When the gas-phase ion-pair formation e⁻ + AlMe2(dmp) → AlMe2⁻ + dmp⁺ (rearranged) + e⁻ (dmp: 3-dimethylaminopropyl) is calculated with CCSD(T)//ωB97X-D3(BJ) (remark: not checked against measurements), the thermochemical reaction threshold ΔE(0 K) is 8.41 eV.
When the gas-phase dissociative electron attachment e⁻ + MgCp(OtBu) → Mg(OtBu)⁻ + Cp is calculated with ωB97M-V//ωB97X-D3(BJ) (remark: not checked against measurements), the thermochemical reaction threshold ΔE(0 K) is 2.27 eV.
When the gas-phase dissociative ionization e⁻ + Fe(CO)4(PF3) → Fe(CO)4⁺ + PF3 + 2 e⁻ is calculated with B2GP-PLYP-D3(BJ)//ωB97X-D3(BJ) (remark: not checked against measurements; the double hybrid and the other functionals disagree; a ground state's spin is unsure), the thermochemical reaction threshold ΔE(0 K) is 10.98 eV.
We ran ωB97M-V//ωB97X-D3(BJ) on the gas-phase dissociative ionization e⁻ + MnCp(CO)(PH3) → MnCp(CO) + PH3⁺ + 2 e⁻ (remark: not checked against measurements; a ground state's spin is unsure) and found that its thermochemical reaction threshold ΔE(0 K) is 10.43 eV.
When the gas-phase dissociative ionization e⁻ + Cr(CO)4(PF3) → Cr(CO)3(PF3) + CO⁺ + 2 e⁻ is calculated with PBE0-D3(BJ)//ωB97X-D3(BJ) (remark: not checked against measurements), the thermochemical reaction threshold ΔE(0 K) is 15.84 eV.
We ran CCSD(T)//ωB97X-D3(BJ) on the gas-phase ion-pair formation e⁻ + Al(MeCp)Me2 → AlMe2⁺ + MeCp⁻ + e⁻ (remark: not checked against measurements) and found that its thermochemical reaction threshold ΔE(0 K) is 7.90 eV.
We ran PBE0-D3(BJ)//ωB97X-D3(BJ) on the gas-phase ion-pair formation e⁻ + Mg(NEtMe)2 → Mg(NEtMe)⁻ + NEtMe⁺ (rearranged) + e⁻ (remark: not checked against measurements) and found that its thermochemical reaction threshold ΔE(0 K) is 6.99 eV.
We ran CCSD(T)//ωB97X-D3(BJ) on the gas-phase dissociative electron attachment e⁻ + MoCpBr2 → MoBr2 + Cp⁻ (remark: not checked against measurements) and found that its thermochemical reaction threshold ΔE(0 K) is 2.21 eV.
When the gas-phase dissociative electron attachment e⁻ + Cu(acac)(PMe3) → Cu(PMe3) + acac⁻ (acac: acetylacetonato) is calculated with ωB97M-V//ωB97X-D3(BJ) (remark: not checked against measurements), the thermochemical reaction threshold ΔE(0 K) is 1.65 eV.
We ran CCSD(T)//ωB97X-D3(BJ) on the gas-phase dissociative electron attachment e⁻ + LaCl3(NHMe2) → LaCl2(NHMe2) + Cl⁻ (remark: not checked against measurements) and found that its thermochemical reaction threshold ΔE(0 K) is 2.11 eV.
When the gas-phase dissociative ionization e⁻ + Ti(NHMe)(NMe2)3 → Ti(NHMe)(NMe2)2⁺ + NMe2 + 2 e⁻ is calculated with r2SCAN-D4//ωB97X-D3(BJ) (remark: not checked against measurements), the thermochemical reaction threshold ΔE(0 K) is 8.80 eV.
When the gas-phase dissociative electron attachment e⁻ + AlMe2(dmae) → AlMe(dmae) + CH3⁻ (dmae: 2-dimethylaminoethoxo) is calculated with CCSD(T)//ωB97X-D3(BJ) (remark: not checked against measurements), the thermochemical reaction threshold ΔE(0 K) is 3.64 eV.
When the gas-phase dissociative ionization e⁻ + FeCpMe(CO)2 → FeCp(CO)2 + CH3⁺ + 2 e⁻ is calculated with B2GP-PLYP-D3(BJ)//ωB97X-D3(BJ) (remark: not checked against measurements; spin-contaminated), the thermochemical reaction threshold ΔE(0 K) is 11.86 eV.
We ran r2SCAN-D4//ωB97X-D3(BJ) on the gas-phase dissociative electron attachment e⁻ + TiCl3(dmp) → TiCl3 + dmp⁻ (dmp: 3-dimethylaminopropyl) (remark: not checked against measurements) and found that its thermochemical reaction threshold ΔE(0 K) is 2.90 eV.
When the gas-phase dissociative ionization e⁻ + MnCp(CO)(NCMe) → MnCp(NCMe)⁺ (rearranged) + CO + 2 e⁻ (NCMe: acetonitrile) is calculated with B2GP-PLYP-D3(BJ)//ωB97X-D3(BJ) (remark: not checked against measurements; a ground state's spin is unsure; spin-contaminated), the thermochemical reaction threshold ΔE(0 K) is 5.25 eV.
We ran B2GP-PLYP-D3(BJ)//ωB97X-D3(BJ) on the gas-phase dissociative electron attachment e⁻ + MnEt(CO)5 → Mn(CO)5⁻ + C2H5 (remark: not checked against measurements; the double hybrid and the other functionals disagree) and found that its thermochemical reaction threshold ΔE(0 K) is -2.13 eV.